Compound, Symmetry, Method, Result, measured
MgCdO2, P4/mmm, PBEsol, G_VRH 70.57 GPa; Young's modulus E in the Hill approximation 183.1 GPa; C11 250.3 GPa; C12 96.95 GPa; C13 105.4 GPa, -
orthorhombic Al5Ni3Co2, No. 65, PET-OMat-S (machine-learned potential), G_VRH 73.74 GPa; Young's modulus E in the Hill approximation 192.3 GPa, -
trigonal CdPb2Se3, No. 164, PET-MAD-S 1.6 (machine-learned potential), G_VRH 20.34 GPa; Young's modulus E in the Hill approximation 54.19 GPa; C11 76.79 GPa; C12 42.75 GPa; C13 41.75 GPa; C33 77.48 GPa, -
wurtzite InAs, P63mc, PET-OMAD-S (machine-learned potential), G_VRH 24.31 GPa; Young's modulus E in the Hill approximation 63.15 GPa; C11 86.51 GPa; C12 39.99 GPa; C13 29.89 GPa; C33 98.69 GPa, "InAs (F-43m): shear modulus = 28 GPa, Young's modulus = 76 GPa (polycrystal)"